Calculated properties

- NaMo3Se3 (P6_3/m): PBE a-axis lattice constant 8.845 Å, lattice constant c 4.510 Å; vs lab value: a = 8.629 Å
- Ge2SSe3 (C2), B_Ge (next to 2 S and 2 Se), site fraction 1/12: PBEsol a-axis lattice constant 7.970 Å, unit cell dimension b 9.490 Å, lattice constant c 7.956 Å, average distance from the impurity site to the 4 nearest atoms 1.989 Å, ΔV/V (per-atom volumes) -3.511 %
- Ga5P4As (R3m): PBEsol a-axis lattice constant 3.877 Å, lattice constant c 47.47 Å, theoretical density 4.414 g cm⁻³, mean nearest-neighbour distance 2.362 Å, minimum nearest-neighbour distance 2.351 Å
- Al13In2GeP12As4 (P1): PBE a-axis lattice constant 7.957 Å, unit cell dimension b 7.986 Å, lattice constant c 11.89 Å